When AgCuCl2 (P3m1) (+2.4% biaxial strain in the (0001) plane) is calculated with DFT-PBE, the lattice constant a is 4.040 Å, the lattice constant c is 6.759 Å, the density is 4.210 g/cm³, the mean distance to the nearest neighbour is 2.422 Å, the shortest distance from Ag to its first shell of neighbours is 2.579 Å and the longest distance from Ag to its first shell of neighbours is 2.619 Å.